When NaLaZn4P4 in P2/m is calculated with DFT-PBEsol, the heat of formation is -0.60 eV per atom.